Computed values

RuGaH6 (R-3, rhombohedral) by HSE (remark: doubtful: it relaxed to a cell whose proportions differ from the given one's by over 8%) → E_form 0.3 eV/atom